DFT results

Compound, Symmetry, System, Functional, Remark, "ZPE-uncorrected site energy measured from the r2SCAN-preferred phosphorus site (coordination of 5 Ti and 9 Si, host silicon displaced off the lattice sites) [eV]"
TiSi2, Fddd, "interstitial P atom, another low site, P takes a site of Si and pushes that atom out, P next to 5 Ti and 6 Si, host Si displaced off the lattice sites, 0.00 Å from the nearest ideal Si site", r2SCAN+rVV10 on rescaled r2SCAN geometries, "not checked against measurements; the lowest interstitial has a host atom off its site, which may take a high barrier to reach", 0.00